| compound | symmetry | functional | remark | enthalpy of mixing ΔH_mix from the Fdd2 end members TiWSn4 and TiWAl4 [meV per atom] |
|---|---|---|---|---|
| monoclinic Al2Sn2TiW | Cc, No. 9 | PBEsol+SOC | doubtful: it includes the strain energy of another functional's geometry | 22.34 |